DFT results

At the HSE06 level, Al in place of Si at the interface of GaP on Si(001) (1.69×10¹⁴ per cm²) shows an interfacial segregation energy (Si bulk reference) of -1.12 eV.
According to r²SCAN with HSE06 band edges, the Mo$_3$Si/InAlAs$_2$(110) interface (remark: this method failed a lab check: a barrier's change between two contacts on one III–V crystal; this method failed a lab check: a barrier's change between two nitrides or other such compounds on Si or Ge) has a φ$_{Bn}$ of 0.46 eV and a φ$_{Bp}$ of 0.90 eV.
At the r²SCAN+rVV10 level, Fm$\bar{3}$m Ag(111) with a P4$_1$2$_1$2 TeO$_2$(101) overlayer (remark: this method missed its lab check) shows a bulk static dielectric constant of the film material along the film normal of 21.9 and an optical dielectric constant of the film's bulk crystal along the film normal of 5.22.
At the r2SCAN level, amorphous Sn0.7Al0.3O1.85 on InGaAs2 (remark: a learned potential made the glass; this method failed its lab check) shows a dielectric film density of 5.359 g/cm^3 and an optical dielectric constant of the insulator of 3.628.